Computed values

one-shot HSE06 on r2SCAN+rVV10 orbitals and geometries predicts that a freestanding ZrO2 membrane with (101) faces and 8 cation layers, derived from the tetragonal P42/nmc polymorph (4 adsorbed H2O per face per 45 Å² surface unit cell, indices based on a 3.6 × 3.6 × 5.2 Å unit cell) (remark: not checked against measurements) has an energy relative to the bulk monoclinic (P21/c) phase and free H2O at 0 K of 65.7 meV per cation and an energy of the crystal that it was cut from relative to the bulk monoclinic (P21/c) phase of 96.6 meV per cation.